First-principles data

| Crystal | Symmetry | Case | measured | Method | Electron work function [eV] |
|---|---|---|---|---|---|
| IrTiZr | Imma | (103)-oriented surface | - | r2SCAN meta-GGA | 3.80 |
| BHfRh3 | Pm-3m | (210)-oriented surface | - | r2SCAN meta-GGA | 4.10 |
| hexagonal Si3Ti5 | - | (10-12)-oriented surface | Si3Ti5 (P63/mcm): work function 3.71 eV | r2SCAN meta-GGA | 4.08 |
| Al3Pu2Si4 | Cmce | (110)-oriented surface | - | r2SCAN meta-GGA | 3.72 |
| HoRh4Si2 | Pnma | (411)-oriented surface | - | r2SCAN meta-GGA | 4.34 |
| As2NiZr2 | P63/mmc | (10-14)-oriented surface, treated as non-magnetic | - | r2SCAN+rVV10 | 4.07 |
| PdPt6Sc | P4/mmm | (112)-oriented surface | - | r2SCAN meta-GGA | 5.14 |
| HoMo6Se8 | R-3 | (11-20) surface | - | r2SCAN meta-GGA | 5.16 |
| Sb3SeZr5 | P63/mcm | (10-12)-oriented surface | - | r2SCAN meta-GGA | 3.57 |
| Cu3Se2 | P-421m | (301) surface | - | r2SCAN meta-GGA | 5.24 |
| SiZr3 | P42/n | (111)-oriented surface | - | r2SCAN meta-GGA | 3.53 |
| Cu6ScSi2 | P4/mmm | (113)-oriented surface | - | r2SCAN meta-GGA | 4.49 |
| Nb2FeB2 | P4/mbm | (100) surface | - | r2SCAN meta-GGA | 4.33 |
| GaSn2Ta5 | I4/mcm | (321)-oriented surface | - | r2SCAN meta-GGA | 4.45 |
| YSnGe | Cmcm | (111) surface | - | r2SCAN meta-GGA | 3.88 |
| Co2Si2Zr | I4/mmm | (103)-oriented surface, treated as non-magnetic | - | r2SCAN meta-GGA | 4.50 |